Benchmark for Ti2Ni-type Hf2Co

### Band gap
| source | value | notes |
|---|---|---|
| DFT-LDA | 0.00 eV | calculated |
| r²SCAN | 0.00 eV | calculated |
| lab | 0 eV | E9_3, a metal, no gap |